crystal & space group & case & functional & remark & net magnetic moment [μB/atom] \\
\hline
Co2PtPd & P4/mmm & (110) surface, 7.5 Å film & DFT-PBEsol & - & 1.18 \\
V5Mn6Ge & Cmmm & - & r2SCAN+rVV10 & doubtful & 0.43 \\